DFT results

Formula & Space group & Theory & Result \\
\hline
C24H22K2O12P4 & P-1 & r²SCAN+rVV10 & K 3p PDOS per atom integrated over occupied states 6.0; K 3p-band center vs. VBM (occupied states) -11.56 eV; H 1s PDOS per atom integrated over occupied states 0.6; H 1s-band center vs. VBM (occupied states) -5.98 eV; C 2p PDOS per atom integrated over occupied states 2.9; C 2p-band center vs. VBM (occupied states) -4.35 eV \\
CaNbRu & P4/nmm & r2SCAN meta-GGA & Nb 4d PDOS per atom integrated over occupied states 4.3; DOS-weighted average of E − E$_{F}$ over occupied Nb 4d states -2.48 eV; Ru 4d PDOS per atom integrated over occupied states 7.5; DOS-weighted average of E − E$_{F}$ over occupied Ru 4d states -2.51 eV \\
Rb$_{2}$(N$_{3}$)I & P4/mbm & r²SCAN+rVV10 & Rb 4p PDOS per atom integrated over occupied states 6.0; Rb 4p-band center vs. VBM (occupied states) -9.70 eV; N 2p PDOS per atom integrated over occupied states 3.3; N 2p-band center vs. VBM (occupied states) -3.94 eV; I 5p PDOS per atom integrated over occupied states 5.7; I 5p-band center vs. VBM (occupied states) -0.84 eV \\
BaSr$_{2}$As$_{2}$ & P$\bar{3}$m1 & r²SCAN+rVV10 & Ba 5p PDOS per atom integrated over occupied states 6.0; Ba 5p-band center vs. VBM (occupied states) -12.85 eV; As 4s PDOS per atom integrated over occupied states 1.8; As 4s-band center vs. VBM (occupied states) -8.68 eV; As 4p PDOS per atom integrated over occupied states 5.0; As 4p-band center vs. VBM (occupied states) -0.62 eV \\